Calculations on an O atom (neighbours Ga at 1.84 Å (which has 4 O), In at 2.14 Å (6 O), In at 2.15 Å (5 O)) in a-InGaO (In:Ga = 2:1) (defect-free quenched configuration #3, spectral broadening 1 eV, measured ZnO peak used as the energy calibration standard) with r2SCAN with a full core hole (remark: such values missed their lab check; a learned potential made the glass) yield a rising-edge energy at 0.25 Mb in the O K-edge absorption spectrum of 532.11 eV, a spectral centroid Ec of the oxygen K-edge absorption in the range 528 to 548 eV of 538.24 eV, an E_peak (O K-edge XAS, peak 1 of 3) of 534.3 eV, a position of the 2nd of 3 oxygen K-edge absorption peaks of 536.6 eV and an energy of the 3rd of 3 peaks in the O K-edge XAS spectrum of 540.6 eV.
With r2SCAN+rVV10, we obtain for initially bare α-Al2O3(1-102), after replacing 1.6 O per nm² by S (1.22 nm² cell) a ΔV_vac relative to the unmodified surface, referenced to the bulk-like potential in the slab interior of 0.74 eV.
Calculations on indium-doped ZrO2 in the polar Pca2_1 phase, In on 6.25% of cation sites with compensating V_O on 1.56% of O sites (biaxially strained (-2%) (001) film, single Zr30In2O63 SQS, coherent polarization reversal by exchange of the polar and nonpolar spacer layers) with r2SCAN+rVV10 (remark: this method missed its lab check; real films switch at far lower fields) yield a homogeneous-switching coercive field from the path's steepest slope, forward of 8.3 MV/cm and an Ec (intrinsic, max. path slope, backward) of 7.5 MV/cm.
With HSE06 on r2SCAN geometries, we obtain for an O atom (bonded to 3 In and 1 Ga at 1.90 to 2.41 Å) in amorphous 2:3:1 indium-gallium-zinc oxide (defect-free quenched configuration #5) (remark: such values missed their lab check; a learned potential made the glass) an oxygen-17 quadrupolar coupling C_Q of -3.09 MHz.